BEEF-vdW on rev-vdW-DF2 geometries run on clean Cu(111), ordered monolayer of the sulfonic acid C4H10O3S (R-SO3H → RSO3* + ½ H2, R = butyl), 5.21 molecules/nm², 2 per cell (remark: not checked against measurements) finished: SAM formation energy per molecule vs the unfunctionalized surface and gas-phase precursor (negative if exothermic) = -0.66 eV, work function of the bare surface = 4.99 eV